DFT results

- monoclinic CaAgAuSiS<sub>4</sub> (C2): PBEsol calculated band gap 0.52 eV
- CrPt5 (P4/mmm), (101) surface, 10.6 Å film: r2SCAN+rVV10 calculated band gap 0.00 eV
- trigonal RaPbTeO<sub>6</sub> (11-20) (P312), t<sub>film</sub> = 8.3 Å: r2SCAN+rVV10 (remark: doubtful: the cell isn't fully relaxed) calculated band gap 1.83 eV
- hexagonal CsVI<sub>3</sub> (10-10) (P6<sub>3</sub>/mmc), t<sub>film</sub> = 20.7 Å: HSE06 (remark: not the ground state) calculated band gap 3.39 eV
- orthorhombic Ba<sub>4</sub>Y<sub>4</sub>SbAs<sub>3</sub> (Amm2): PBEsol calculated band gap 0.00 eV
- tetragonal InSnBi (100) (I4mm), t<sub>film</sub> = 7.2 Å: HSEsol calculated band gap 0.00 eV
- tetragonal NiAu<sub>4</sub>Cu<sub>5</sub> (P4/mmm): optPBE-vdW calculated band gap 0.00 eV
- monoclinic RuNi<sub>4</sub>Al<sub>5</sub> (100) (C2/m), t<sub>film</sub> = 17.8 Å: HISS calculated band gap 0.00 eV
- PtAg<sub>3</sub>Zn<sub>4</sub>, (110) slab, t ≈ 8 Å, outermost Ag atoms replaced with In: r2SCAN calculated band gap 0.00 eV
- Ti4RuPd (P4/mmm), (101) surface, 11.7 Å film: PBEsol calculated band gap 0.00 eV
- orthorhombic Ca<sub>3</sub>RhCu (100) (Pmmn), t<sub>film</sub> = 12.6 Å: SOGGA calculated band gap 0.00 eV
- GaAlN2 (Pna21), (010) surface, 15.7 Å film: revTPSS calculated band gap 2.64 eV
- monoclinic K<sub>4</sub>NaLiB<sub>2</sub>P<sub>4</sub> (Cm): HSE06 calculated band gap 2.52 eV
- NaGeBiTe3 (Cm): HSE06 calculated band gap 1.32 eV
- trigonal Hg<sub>2</sub>ZnSe<sub>3</sub> (11-20) (P3m1), t<sub>film</sub> = 6.3 Å: PBEsol+D3(BJ) calculated band gap 1.04 eV
- tetragonal NaBTiO<sub>4</sub> (100) (I-4), t<sub>film</sub> = 7.4 Å: HISS calculated band gap 2.99 eV
- monoclinic Pd<sub>3</sub>AuZn (001) (C2/c), t<sub>film</sub> = 4.5 Å: PBEsol calculated band gap 0.00 eV
- rhombohedral Au<sub>3</sub>SnBi<sub>3</sub> (10-11) (R-3), t<sub>film</sub> = 13.6 Å: HSE06 calculated band gap 0.00 eV
- ZnO (Pnma), (001) surface, 10.4 Å film: HSEsol calculated band gap 2.67 eV; vs experiment: bulk ZnO (phase not stated): band gap 3.37 eV (intrinsic ZnO)
- triclinic Re<sub>2</sub>SSe<sub>2</sub>Te (P-1), nanosheet, 2 layers thick: HISS calculated band gap 1.80 eV
- orthorhombic InAl<sub>2</sub>NP<sub>2</sub> (Imm2): PBEsol calculated band gap 0.83 eV
- InGa2Sb3 (Cmc21), (110) surface, 4.3 Å film: HISS+SOC calculated band gap 2.02 eV
- TlPS3 (Immm): PBEsol calculated band gap 1.49 eV
- BaCo2N2, (101) film, about 8 Å thick (on the ordered crystal's own axes), with Zn for the outermost Co: WC calculated band gap 0.00 eV